DFT results

r2SCAN meta-GGA predicts that an ordered alloy formed by replacing 1 out of every 4 Ga atoms with Sc in GaN (space group P6₃mc) (wurtzite structure, neutral Ga3ScN4 cell of symmetry P3m1, Sc fills whole (0001) planes, in tension along [0001], other stresses relaxed) has a strain energy (at 15% tensile strain) of 204.4 meV/atom, a strain energy (at 16.2% tensile strain) of 232.2 meV/atom and a strain energy (at 17.5% tensile strain) of 259.4 meV/atom.

r2SCAN+rVV10 gives C (space group P6₃/mmc) (graphitic structure, in shear on (0001) along [1-100], other stresses relaxed) a strain energy (at 1.4% shear strain) of 0.0 meV/atom, a strain energy (at 3.5% shear strain) of 0.1 meV/atom, a strain energy (at 5.2% shear strain) of 0.3 meV/atom, a strain energy (at 6.1% shear strain) of 0.4 meV/atom and a strain energy (at 6.6% shear strain) of 0.5 meV/atom.